Compound  Space group  Functional  Enthalpy of formation [eV atom⁻¹]  experiment
TeI4  I41/amd  PBEsol  -0.09  TeI4 (phase not stated): formation enthalpy -42.16 kJ/mol (298.15 K, e.m.f.)